DFT results

Task: estimate the a search for surface states (r²SCAN+rVV10) result for Ag2BeSiTe4 (I-4) (face: (1 0 0)).
Answer: calculated combined extension of occupied and unoccupied surface states into the gap 0.27 eV, calculated band gap narrowing due to occupied surface states 0.27 eV and calculated energy depth to which empty surface states extend into the bandgap 0.00 eV

Task: estimate the a search for surface states (r²SCAN) result for La2GaN3 (C2/c, no. 15) (face: (1 0 -1), atoms: as cut).
Answer: calculated combined extension of occupied and unoccupied surface states into the gap 0.96 eV, calculated band gap narrowing due to occupied surface states 0.29 eV and calculated energy depth to which empty surface states extend into the bandgap 0.67 eV

Q: What does a search for surface states (r²SCAN+rVV10) give for orthorhombic magnesium germanium nitride (face: (1 0 0))?
A: The calculated combined extension of occupied and unoccupied surface states into the gap is 1.53 eV, the calculated band gap narrowing due to occupied surface states is 0.85 eV and the calculated energy depth to which empty surface states extend into the bandgap is 0.69 eV.

Task: estimate the a search for surface states (r²SCAN) result for Sr3Ga2O6 (P2_1/c, no. 14) (remark: may differ on a face or cut of like energy).
Answer: calculated combined extension of occupied and unoccupied surface states into the gap 0.16 eV, calculated band gap narrowing due to occupied surface states 0.12 eV and calculated energy depth to which empty surface states extend into the bandgap 0.04 eV

Task: estimate the a search for surface states (r²SCAN) result for corundum-type Mg4Ta2O9 (face: (0 0 1), atoms: as cut).
Answer: calculated combined extension of occupied and unoccupied surface states into the gap 3.30 eV, calculated band gap narrowing due to occupied surface states 0.06 eV and calculated energy depth to which empty surface states extend into the bandgap 3.23 eV

Task: estimate the a search for surface states (r²SCAN) result for AgMgGaSe3 (C222_1, no. 20) (remark: may differ on a face or cut of like energy).
Answer: calculated combined extension of occupied and unoccupied surface states into the gap 0.00 eV, calculated band gap narrowing due to occupied surface states 0.00 eV and calculated energy depth to which empty surface states extend into the bandgap 0.00 eV

Q: What does a search for surface states (r²SCAN) give for orthorhombic beryllium silicon nitride (Pna2_1, no. 33) (face: (1 0 0))?
A: The calculated combined extension of occupied and unoccupied surface states into the gap is 2.95 eV, the calculated band gap narrowing due to occupied surface states is 0.92 eV and the calculated energy depth to which empty surface states extend into the bandgap is 2.03 eV.

Task: estimate the a search for surface states (r²SCAN) result for CuMg2InSe4 (Pmn2_1, no. 31).
Answer: calculated combined extension of occupied and unoccupied surface states into the gap 0.04 eV, calculated band gap narrowing due to occupied surface states 0.04 eV and calculated energy depth to which empty surface states extend into the bandgap 0.00 eV

Q: What does a search for surface states (r²SCAN) give for Mg2CdO3 (Cmc21) (remark: may differ on a face or cut of like energy)?
A: The calculated combined extension of occupied and unoccupied surface states into the gap is 0.29 eV, the calculated band gap narrowing due to occupied surface states is 0.26 eV and the calculated energy depth to which empty surface states extend into the bandgap is 0.03 eV.

Q: What does a search for surface states (r²SCAN) give for Hg2GeSiP4 (I-4) (face: (1 1 0))?
A: The calculated combined extension of occupied and unoccupied surface states into the gap is 0.18 eV, the calculated band gap narrowing due to occupied surface states is 0.00 eV and the calculated energy depth to which empty surface states extend into the bandgap is 0.18 eV.

Task: estimate the a search for surface states (r²SCAN) result for Cu2ZnSnTe2Se2 (C2) (remark: may differ on a face or cut of like energy; a narrow gap among heavy atoms, without spin-orbit coupling).
Answer: calculated combined extension of occupied and unoccupied surface states into the gap 0.13 eV

Task: estimate the a search for surface states (r²SCAN) result for yttrium pyrogermanate (P4_12_12, no. 92).
Answer: calculated combined extension of occupied and unoccupied surface states into the gap 0.52 eV, calculated band gap narrowing due to occupied surface states 0.51 eV and calculated energy depth to which empty surface states extend into the bandgap 0.01 eV

Task: estimate the a search for surface states (r²SCAN) result for dolomite-type CaSn(BO3)2 (face: (1 0 4)).
Answer: calculated combined extension of occupied and unoccupied surface states into the gap 1.35 eV, calculated band gap narrowing due to occupied surface states 0.80 eV and calculated energy depth to which empty surface states extend into the bandgap 0.55 eV

Q: What does a search for surface states (r²SCAN) give for Sc4C3 (I-43d, no. 220) (face: (1 1 0))?
A: The calculated combined extension of occupied and unoccupied surface states into the gap is 0.58 eV.

Q: What does a search for surface states (r²SCAN) give for LiNbO3-type ZnTiO3 (R3c) (face: (1 1 0), atoms: as cut)?
A: The calculated combined extension of occupied and unoccupied surface states into the gap is 1.21 eV, the calculated band gap narrowing due to occupied surface states is 0.87 eV and the calculated energy depth to which empty surface states extend into the bandgap is 0.34 eV.

Q: What does a search for surface states (r²SCAN+rVV10) give for InSbTe (Pnma, no. 62) (face: (1 0 1))?
A: The calculated combined extension of occupied and unoccupied surface states into the gap is 0.25 eV, the calculated band gap narrowing due to occupied surface states is 0.11 eV and the calculated energy depth to which empty surface states extend into the bandgap is 0.13 eV.

Q: What does a search for surface states (r²SCAN) give for erbium titanate (Fd-3m, no. 227) (face: (2 1 1)) (remark: 4f levels left out)?
A: The calculated combined extension of occupied and unoccupied surface states into the gap is 0.70 eV, the calculated band gap narrowing due to occupied surface states is 0.55 eV and the calculated energy depth to which empty surface states extend into the bandgap is 0.14 eV.

Task: estimate the a search for surface states (r²SCAN) result for zirconium germanate (I4_1/a, no. 88) (face: (0 0 1), atoms: as cut).
Answer: calculated combined extension of occupied and unoccupied surface states into the gap 0.43 eV, calculated band gap narrowing due to occupied surface states 0.33 eV and calculated energy depth to which empty surface states extend into the bandgap 0.10 eV

Task: estimate the a search for surface states (r²SCAN) result for Ba2Sc2O5 (Ima2, no. 46).
Answer: calculated combined extension of occupied and unoccupied surface states into the gap 0.82 eV, calculated band gap narrowing due to occupied surface states 0.00 eV and calculated energy depth to which empty surface states extend into the bandgap 0.82 eV

Task: estimate the a search for surface states (r²SCAN) result for cubic antiperovskite Mg3SbN (face: (1 1 0), atoms: as cut).
Answer: calculated combined extension of occupied and unoccupied surface states into the gap 1.23 eV

Q: What does a search for surface states (r²SCAN) give for Ga2Si2O7 (C2/c, no. 15) (remark: may differ on a face or cut of like energy)?
A: The calculated combined extension of occupied and unoccupied surface states into the gap is 0.64 eV, the calculated band gap narrowing due to occupied surface states is 0.09 eV and the calculated energy depth to which empty surface states extend into the bandgap is 0.55 eV.

Task: estimate the a search for surface states (r²SCAN) result for MgZnO2 (Pna2_1, no. 33) (face: (1 0 0), atoms: as cut).
Answer: calculated combined extension of occupied and unoccupied surface states into the gap 0.84 eV, calculated band gap narrowing due to occupied surface states 0.50 eV and calculated energy depth to which empty surface states extend into the bandgap 0.34 eV

Task: estimate the a search for surface states (r²SCAN+rVV10) result for defect chalcopyrite CdGa2Se4 (I-4) (face: (1 0 2)).
Answer: calculated combined extension of occupied and unoccupied surface states into the gap 0.69 eV, calculated band gap narrowing due to occupied surface states 0.69 eV and calculated energy depth to which empty surface states extend into the bandgap 0.00 eV

Task: estimate the a search for surface states (r²SCAN) result for ZnBeSi2N4 (Pc, no. 7) (remark: may differ on a face or cut of like energy).
Answer: calculated combined extension of occupied and unoccupied surface states into the gap 2.33 eV, calculated band gap narrowing due to occupied surface states 0.81 eV and calculated energy depth to which empty surface states extend into the bandgap 1.52 eV